Q: What does PBE+D3(BJ) give for monoclinic Pt4S3Se3Te2 [No. 6] (under uniaxial strain of +4.5% in the [100] direction, other dimensions fixed)?
A: The mean NN distance is 2.494 angstrom, the shortest Te nearest-neighbour distance is 2.643 angstrom and the distance from tellurium to the furthest atom in its first coordination sphere is 2.680 angstrom.

Task: estimate the PBE result for orthorhombic ordered InP0.4As0.6 [No. 44] (ε_biax = +2% in the (010) plane, all other strains zero).
Answer: mean NN distance 2.649 angstrom, shortest In nearest-neighbour distance 2.616 angstrom and distance from indium to the furthest atom in its first coordination sphere 2.705 angstrom

Task: estimate the PBE result for a nanosheet of cupric oxide.
Answer: mean NN distance 1.951 angstrom, separation of the outermost nuclei along the surface normal 0.521 angstrom, a-axis length 3.867 angstrom and mean bond length between the Cu site and its 4 nearest neighbours 1.951 angstrom

Task: estimate the rev-vdW-DF2 result for trigonal ordered TiS0.25Te1.75 [No. 156] (in the Mo4STe7 lattice).
Answer: mean NN distance 2.698 angstrom and mean bond length between the Ti site and its 6 nearest neighbours 2.716 angstrom

Task: estimate the PBEsol result for tetragonal trimanganese silicide [No. 139] (in the Mn3Ga lattice).
Answer: mean NN distance 2.549 angstrom and mean bond length between the Si site and its 12 nearest neighbours 2.578 angstrom

Task: estimate the r2SCAN result for hexagonal Pt6GeSi2 [No. 174] (ε_biax = +3% in the (0001) plane, all other strains zero).
Answer: mean NN distance 2.452 angstrom, shortest Si nearest-neighbour distance 2.419 angstrom and distance from silicon to the furthest atom in its first coordination sphere 2.740 angstrom

Q: What does PBE+D3(BJ) give for hexagonal VSSe [No. 186] (in the MoSSe lattice)?
A: The mean NN distance is 2.388 angstrom and the mean bond length between the V site and its 6 nearest neighbours is 2.414 angstrom.

Task: estimate the PBE result for hexagonal HfNbN2 [No. 187] (in the HfMoN2 lattice).
Answer: mean NN distance 2.213 angstrom and mean bond length between the Nb site and its 6 nearest neighbours 2.200 angstrom

Q: What does PBEsol give for cubic LiAuCuTl [No. 216] (in the LiAuCuAl lattice)?
A: The mean NN distance is 2.607 angstrom and the mean bond length between the Tl site and its 8 nearest neighbours is 2.607 angstrom.

Q: What does PBE give for NiAs-type IrSn [P63/mmc] (+4.5% uniaxial strain along [1-100], other dimensions held)?
A: The mean NN distance is 2.766 angstrom, the shortest Sn nearest-neighbour distance is 2.766 angstrom and the distance from tin to the furthest atom in its first coordination sphere is 2.781 angstrom.

Task: estimate the PBEsol result for orthorhombic FeCoNi2 [No. 25] (ε_biax = -3% in the (001) plane, all other strains zero).
Answer: mean NN distance 2.391 angstrom, shortest Co nearest-neighbour distance 2.391 angstrom and distance from cobalt to the furthest atom in its first coordination sphere 2.433 angstrom

Task: estimate the PBE result for Ga2AlSb3 [I-4m2] (+0.75% shear strain between [110] and [001]).
Answer: mean NN distance 2.690 angstrom, shortest Sb nearest-neighbour distance 2.688 angstrom and distance from antimony to the furthest atom in its first coordination sphere 2.698 angstrom

Task: estimate the PBEsol result for monoclinic ScAlGa2N4 [No. 6] (+1.8% shear deformation between [001] and [100]).
Answer: mean NN distance 1.929 angstrom, shortest Sc nearest-neighbour distance 2.021 angstrom and distance from scandium to the furthest atom in its first coordination sphere 2.117 angstrom

Q: What does PBE give for hexagonal vanadium monoselenide [No. 194] (in the NiSe lattice)?
A: The mean NN distance is 2.505 angstrom and the mean bond length between the V site and its 8 nearest neighbours is 2.532 angstrom.

Q: What does PBEsol give for tetragonal SrCaTi2O6 [No. 99] (ε_biax = +3.6% in the (001) plane, all other strains zero)?
A: The mean NN distance is 2.046 angstrom.

Q: What does PBEsol give for monoclinic Cd3ZnS2Se2 [No. 6] (ε_biax = +2.4% in the (001) plane, all other strains zero)?
A: The mean NN distance is 2.492 angstrom, the shortest S nearest-neighbour distance is 2.377 angstrom and the distance from sulfur to the furthest atom in its first coordination sphere is 2.594 angstrom.

Task: estimate the PBE result for monoclinic IrPtSi2 [No. 11] (ε_biax = -3.6% in the (001) plane, all other strains zero).
Answer: mean NN distance 2.390 angstrom, shortest Si nearest-neighbour distance 2.379 angstrom and distance from silicon to the furthest atom in its first coordination sphere 2.629 angstrom

Q: What does PBE give for Li2TiWO6 [R3] (on the lattice of Li2HfWO6)?
A: The mean NN distance is 1.908 angstrom and the mean bond length between the Ti site and its 6 nearest neighbours is 2.037 angstrom.

Q: What does PBEsol give for tetragonal Ru2PtAgAl [No. 107] (in the Ru2PtCuAl lattice)?
A: The mean NN distance is 2.541 angstrom and the mean bond length between the Ag site and its 8 nearest neighbours is 2.671 angstrom.

Task: estimate the PBE result for LiGa2 [Fm-3m] (on the lattice of AuGa2).
Answer: mean NN distance 2.688 angstrom and mean bond length between the Li site and its 8 nearest neighbours 2.688 angstrom

Task: estimate the PBE result for orthorhombic ordered Sn0.3Ge0.3Si0.4 [No. 44] (ε_biax = +3.6% in the (100) plane, all other strains zero).
Answer: mean NN distance 2.571 angstrom, shortest Sn nearest-neighbour distance 2.649 angstrom and distance from tin to the furthest atom in its first coordination sphere 2.718 angstrom

Q: What does rVV10 give for monoclinic CrMo3O12 [No. 6] (in the WMo3O12 lattice) (remark: doubtful)?
A: The mean NN distance is 1.755 angstrom and the mean bond length between the Cr site and its 5 nearest neighbours is 1.863 angstrom.

Q: What does PBEsol give for cubic double perovskite Cs2InSbBr6 (ε_biax = -3% in the (111) plane, all other strains zero)?
A: The mean NN distance is 3.014 angstrom, the shortest In nearest-neighbour distance is 2.870 angstrom and the distance from indium to the furthest atom in its first coordination sphere is 2.870 angstrom.

Task: estimate the LDA result for Sr2TiMnO6 [P4/mmm] (on the lattice of Ca2TiMnO6).
Answer: mean NN distance 2.007 angstrom and mean bond length between the Sr site and its 12 nearest neighbours 2.649 angstrom

Task: estimate the rVV10 result for trigonal manganese(III) chloride [No. 153] (remark: not the ground state).
Answer: mean NN distance 2.302 angstrom, a-axis length 6.090 angstrom and mean bond length between the Mn site and its 6 nearest neighbours 2.414 angstrom

Task: estimate the r2SCAN result for rhombohedral ZrVCSi [No. 160] (in the ZrTaCSi lattice).
Answer: mean NN distance 2.314 angstrom and mean bond length between the V site and its 3 nearest neighbours 2.121 angstrom

Task: estimate the PBE+D3(BJ) result for monoclinic CuGaCl4 [No. 10] (in the CuAlCl4 lattice).
Answer: mean NN distance 2.390 angstrom and mean bond length between the Ga site and its 6 nearest neighbours 2.400 angstrom

Task: estimate the PBEsol result for TaNbO5 [P21/m] (+1.5% shear strain between [001] and [010]).
Answer: mean NN distance 1.887 angstrom, shortest O nearest-neighbour distance 1.799 angstrom and distance from oxygen to the furthest atom in its first coordination sphere 2.193 angstrom

Task: estimate the r2SCAN+rVV10 result for orthorhombic ordered GeSe0.5Te0.5 [No. 31] (+2.25% shear deformation between [001] and [010]).
Answer: mean NN distance 2.638 angstrom and distance from selenium to the furthest atom in its first coordination sphere 2.606 angstrom

Task: estimate the r2SCAN result for monoclinic TiNb4CN4 [No. 12] (under uniaxial strain of +3% in the [100] direction, other dimensions fixed).
Answer: mean NN distance 2.172 angstrom, shortest N nearest-neighbour distance 2.148 angstrom and distance from nitrogen to the furthest atom in its first coordination sphere 2.294 angstrom

Q: What does PBEsol give for half-Heusler TaFeSb (ε_biax = +1% in the (001) plane, all other strains zero)?
A: The mean NN distance is 2.567 angstrom, the shortest Ta nearest-neighbour distance is 2.567 angstrom and the distance from tantalum to the furthest atom in its first coordination sphere is 2.567 angstrom.

Task: estimate the PBEsol result for Ba3LaSi8 [Cmmm] (on the lattice of Ba3SrSi8).
Answer: mean NN distance 2.696 angstrom and mean bond length between the La site and its 12 nearest neighbours 3.385 angstrom